CaLaFe2Ge4 (space group P1) was studied in r²SCAN, where its plasma frequency equals 1.55 eV, its rms Fermi velocity equals 2.05 ×10⁵ m/s, its resistivity times mean free path equals 45.8 ×10⁻¹⁶ Ω m², its lowest plasma frequency equals 1.26 eV, its highest plasma frequency equals 1.77 eV and its resistivity times mean free path along best axis equals 36.9 ×10⁻¹⁶ Ω m². Within r²SCAN, triclinic IrTeSe$_{2}$ (space group P1) is found to have a mean Bader basin volume (Ir) of 19.7 Å³, a mean Bader basin volume (Te) of 28.3 Å³ and a mean Bader basin volume (Se) of 25.1 Å³. monoclinic RbCdInP$_{2}$ (space group C2/m) was studied in r2SCAN+rVV10, where its volume equals 28.9 Å³ per atom. hexagonal La$_{5}$Sn$_{3}$O (space group P6$_{3}$/mcm) was studied in r²SCAN, where its bulk modulus equals 61 GPa. Within r²SCAN, Pd8AlGe2 (space group Immm) is found to have a quadrupole coupling size (Ge) of 15.7 MHz and a highest NQR line (Ge) of 2.60 MHz. Within r²SCAN, cubic Tl$_{2}$HgPdF$_{6}$ (space group Fm-3m) is found to have a mean Bader charge (Tl) of 0.90 e, a mean Bader charge (Hg) of 1.30 e, a mean Bader charge (Pd) of 1.31 e and a mean Bader charge (F) of -0.74 e. rhombohedral La$_{2}$YMg$_{9}$ (space group R-3m) was studied in r²SCAN, where its reflectance (450 nm) equals 60 %, its reflectance (550 nm) equals 65 %, its reflectance (633 nm) equals 66 % and its reflectance (650 nm) equals 66 %. Within HSE06, monoclinic Am$_{2}$(CN$_{2}$)$_{3}$ (space group C2/m) is found to have a computed least direct gap of 2.28 eV.